Calculated properties

With PET-OMat-S (machine-learned potential), we obtain for tetragonal Ta10Ge5Si [I422, no. 97] a C44 of 116.1 GPa and a Poisson's ratio (Hill) of 0.251.

Calculations on tetragonal Mn3Ni2 [P4/mmm, no. 123] with PET-OMat-S (machine-learned potential) yield a C44 of 93.45 GPa and a Poisson's ratio (Hill) of 0.334.

With PET-OMAD-S (machine-learned potential), we obtain for tetragonal La3Cu2Zn [P4/mmm, no. 123] a C44 of 20.60 GPa, a Poisson's ratio (Hill) of 0.400, a longitudinal sound velocity vl (polycrystalline) of 3.238 km/s, a S-wave velocity of the polycrystalline material of 1.324 km/s and a Debye temperature from elastic wave velocities of 155.7 K.

Calculations on ScNi2Ag [P4/mmm] with SevenNet-l3i5 (machine-learned potential) yield a C44 of 61.28 GPa and a Poisson's ratio (Hill) of 0.343.

Calculations on hexagonal K2HfF6 [P-62m, no. 189] with SevenNet-l3i5 (machine-learned potential) yield a C44 of 15.11 GPa, a Poisson's ratio (Hill) of 0.299, a longitudinal sound velocity vl (polycrystalline) of 4.105 km/s, a S-wave velocity of the polycrystalline material of 2.200 km/s and a Debye temperature from elastic wave velocities of 300.9 K.

With SevenNet-l3i5+D3(BJ) (machine-learned potential), we obtain for tetragonal CuAsO4 [I41md, no. 109] a C44 of 75.76 GPa, a Poisson's ratio (Hill) of 0.357, a longitudinal sound velocity vl (polycrystalline) of 6.818 km/s, a S-wave velocity of the polycrystalline material of 3.217 km/s and a Debye temperature from elastic wave velocities of 506.1 K.

With PET-MAD-S 1.6 (machine-learned potential), we obtain for ZrRhCuSi2 [I-4m2] a C44 of 81.13 GPa, a Poisson's ratio (Hill) of 0.326, a longitudinal sound velocity vl (polycrystalline) of 6.084 km/s, a S-wave velocity of the polycrystalline material of 3.094 km/s and a Debye temperature from elastic wave velocities of 421.5 K.

With DFT (PBEsol), we obtain for InAlBi2 [I-42d] a C44 of 23.63 GPa, a Poisson's ratio (Hill) of 0.301, a longitudinal sound velocity vl (polycrystalline) of 3.079 km/s, a S-wave velocity of the polycrystalline material of 1.644 km/s and a Debye temperature from elastic wave velocities of 167.5 K.